Compound, Space group, System, Method, Density of electronic states g(E) within roughly 0.2 eV on either side of the Fermi level [states/eV per atom], Average electron speed at the Fermi level [10⁵ m/s], E_strain [meV atom⁻¹], Tension-positive uniaxial stress [GPa]
1T-titanium diselenide, "P-3m1, #164", "+2.4% strain along [1-100], no Poisson relaxation", LDA, 0.344, 4.118, 3.914, 2.850